Formula, System, Functional, Remark, Association energy (positive if bound) for S_O^{••} + S_O^{••} → (S_O-S_O)^{••••} [eV], Association energy (positive if bound) for S_O^{×} + S_O^{••} → (S_O-S_O)^{••} [eV], Association energy (positive if bound) for S_O^{×} + S_O^{×} → (S_O-S_O)^{×} [eV], Association energy (positive if bound) for S_O′ + S_O^{×} → (S_O-S_O)′ [eV]
monoclinic HfO2, S_O–S_O center, DFT-HSE06, a level of S_O–S_O may be missing, 0.36, 1.37, 0.50, 0.58